KLiMgTe2 in Cm; LAK; calculated band gap: 2.61 eV